DFT results

Ba6RhAgAu2 (R3); r2SCAN meta-GGA; 5d-projected electron count per Au site in the occupied bands 9.9; centre of gravity of the occupied Au 5d states with respect to the Fermi energy -4.72 eV
La4IrPd2 (C2/m); r2SCAN meta-GGA; 4d-projected electron count per Pd site in the occupied bands 9.2; centre of gravity of the occupied Pd 4d states with respect to the Fermi energy -3.42 eV
Ni3Co3Te8 (R-3m); r2SCAN meta-GGA; 3d-projected electron count per Ni site in the occupied bands 8.9; centre of gravity of the occupied Ni 3d states with respect to the Fermi energy -2.02 eV; 3d-projected electron count per Co site in the occupied bands 8.0; centre of gravity of the occupied Co 3d states with respect to the Fermi energy -1.81 eV; 5s-projected electron count per Te site in the occupied bands 1.8; centre of gravity of the occupied Te 5s states with respect to the Fermi energy -11.91 eV
Zr5AuBi3 (P6_3/mcm); r2SCAN meta-GGA; 4d-projected electron count per Zr site in the occupied bands 3.2; centre of gravity of the occupied Zr 4d states with respect to the Fermi energy -1.98 eV; 5d-projected electron count per Au site in the occupied bands 9.5; centre of gravity of the occupied Au 5d states with respect to the Fermi energy -5.31 eV; 6s-projected electron count per Bi site in the occupied bands 1.6; centre of gravity of the occupied Bi 6s states with respect to the Fermi energy -11.83 eV
Sc5Co2Ag (I4/mcm); r2SCAN meta-GGA; 3d-projected electron count per Sc site in the occupied bands 1.9; centre of gravity of the occupied Sc 3d states with respect to the Fermi energy -1.56 eV; 3d-projected electron count per Co site in the occupied bands 8.0; centre of gravity of the occupied Co 3d states with respect to the Fermi energy -1.75 eV; 4d-projected electron count per Ag site in the occupied bands 9.7; centre of gravity of the occupied Ag 4d states with respect to the Fermi energy -5.44 eV
Ca2Ni4AlP3 (P-4m2); r2SCAN meta-GGA; 3d-projected electron count per Ni site in the occupied bands 8.9; centre of gravity of the occupied Ni 3d states with respect to the Fermi energy -2.27 eV; 3p-projected electron count per Al site in the occupied bands 2.4; 3p-projected electron count per P site in the occupied bands 4.1; centre of gravity of the occupied P 3p states with respect to the Fermi energy -4.38 eV
Pt4CuZnAl2 (R-3m); r2SCAN meta-GGA; 3p-projected electron count per Al site in the occupied bands 2.4; centre of gravity of the occupied Al 3p states with respect to the Fermi energy -4.90 eV
NbMnB (Pmma); r2SCAN meta-GGA; 4d-projected electron count per Nb site in the occupied bands 4.2; centre of gravity of the occupied Nb 4d states with respect to the Fermi energy -2.95 eV; 3d-projected electron count per Mn site in the occupied bands 5.7; centre of gravity of the occupied Mn 3d states with respect to the Fermi energy -2.36 eV; 2p-projected electron count per B site in the occupied bands 2.6; centre of gravity of the occupied B 2p states with respect to the Fermi energy -3.71 eV
CrCmPoO6 (P-31c); r2SCAN meta-GGA; 3d-projected electron count per Cr site in the occupied bands 4.0; centre of gravity of the occupied Cr 3d states with respect to the top of the valence band -2.47 eV; Cm 6d orbital occupancy per atom 1.0; occupied Cm 6d band center relative to the VBM -4.03 eV; Cm 5f orbital occupancy per atom 7.1; occupied Cm 5f band center relative to the VBM -1.62 eV
Y2Ir2Ga (C2/c); r2SCAN meta-GGA; 4p-projected electron count per Ga site in the occupied bands 2.3; centre of gravity of the occupied Ga 4p states with respect to the Fermi energy -3.19 eV
SrAl2SiO6 (C2/c); r2SCAN meta-GGA; 3p-projected electron count per Al site in the occupied bands 0.7; centre of gravity of the occupied Al 3p states with respect to the top of the valence band -3.29 eV; 3p-projected electron count per Si site in the occupied bands 0.9; centre of gravity of the occupied Si 3p states with respect to the top of the valence band -4.64 eV; 2p-projected electron count per O site in the occupied bands 5.2; centre of gravity of the occupied O 2p states with respect to the top of the valence band -2.51 eV
zincblende MgSe; r2SCAN+rVV10; 4p-projected electron count per Se site in the occupied bands 5.4; centre of gravity of the occupied Se 4p states with respect to the top of the valence band -1.33 eV
SrScPd2Al4 (Amm2); r2SCAN meta-GGA; 3d-projected electron count per Sc site in the occupied bands 1.7; centre of gravity of the occupied Sc 3d states with respect to the Fermi energy -1.77 eV; 4d-projected electron count per Pd site in the occupied bands 9.3; centre of gravity of the occupied Pd 4d states with respect to the Fermi energy -4.00 eV; 3p-projected electron count per Al site in the occupied bands 2.4; centre of gravity of the occupied Al 3p states with respect to the Fermi energy -2.77 eV
Ca2FeAl2Si4BO16 (P-1); r2SCAN+U; 3d-projected electron count per Fe site in the occupied bands 5.6; centre of gravity of the occupied Fe 3d states with respect to the top of the valence band -7.11 eV; 3p-projected electron count per Al site in the occupied bands 0.7; centre of gravity of the occupied Al 3p states with respect to the top of the valence band -4.74 eV; 3p-projected electron count per Si site in the occupied bands 0.9; centre of gravity of the occupied Si 3p states with respect to the top of the valence band -5.65 eV
Ca2Mn2As2N (I4/mmm); r2SCAN meta-GGA; 2p-projected electron count per N site in the occupied bands 4.5; centre of gravity of the occupied N 2p states with respect to the Fermi energy -3.88 eV
La2ScIr4Si3 (P-4m2); r2SCAN meta-GGA; 5d-projected electron count per Ir site in the occupied bands 8.1; centre of gravity of the occupied Ir 5d states with respect to the Fermi energy -3.16 eV; 3p-projected electron count per Si site in the occupied bands 2.8; centre of gravity of the occupied Si 3p states with respect to the Fermi energy -3.94 eV